Computed values

| crystal | symmetry | system | theory | remark | result |
|---|---|---|---|---|---|
| TaC | Fm-3m | in tension along [110], other stresses relaxed | r2SCAN | - | ρv² of the slowest elastic wave at 7.5% elongation 156.3 GPa |
| TiSi₂ | Cmcm, No. 63 | C49 structure, axes a < c < b, uniaxial tension along [010], other stresses relaxed | r2SCAN | - | ρv² of the slowest elastic wave at 22.5% elongation 12.6 GPa |
| NiSi₂ | Fm-3m, No. 225 | fluorite structure, uniaxial tension along [110], all other stress components relaxed | r2SCAN | - | ρv² of the slowest elastic wave at 12.5% elongation 37.8 GPa; ρv² of the slowest elastic wave at 15% elongation 20.4 GPa |
| NaCl | Fm-3m, No. 225 | fully relaxed (110)[1-10] shear deformation | r2SCAN | - | minimum eigenvalue of the acoustic tensor at 14% shear strain 8.1 GPa |
| RuSi | Pm-3m, No. 221 | [221] tensile deformation with full transverse and shear relaxation | r2SCAN | - | ρv² of the slowest elastic wave at 5% elongation 70.8 GPa |
| W | Pm-3n, No. 223 | A15-type, sheared along [110] on the (001) plane, remaining stresses relaxed to zero | r2SCAN | the structure may change to another form before the highest stress; past the first instability in r2SCAN | minimum eigenvalue of the acoustic tensor at 38.5% shear strain 13.0 GPa |
| MoP | P-6m2, No. 187 | WC-type, uniaxial tension along [0001], other stress components relaxed | r2SCAN | - | ρv² of the slowest elastic wave at 12.5% elongation 55.6 GPa; ρv² of the slowest elastic wave at 15% elongation 51.4 GPa |
| Ru | P6₃/mmc, No. 194 | (11-20) equi-biaxial tensile straining with free Poisson relaxation perpendicular to the plane | r2SCAN | - | effective elastic constant of the slowest sound wave at a biaxial strain of 4% 141.5 GPa; effective elastic constant of the slowest sound wave at a biaxial strain of 6% 117.2 GPa |
| GaP | F-43m, No. 216 | fully relaxed (111)[-1-12] shear deformation | r2SCAN | - | minimum eigenvalue of the acoustic tensor at 28% shear strain 5.8 GPa |
| GaSb | F-43m | in biaxial tension in (111), equal strains in the plane, free along its normal | r2SCAN | - | effective elastic constant of the slowest sound wave at a biaxial strain of 16% 8.9 GPa |